Simulation summary

When SnZnSSe (R3m) is calculated with PBEsol, the cell volume per atom is 27.0 Å^3/atom.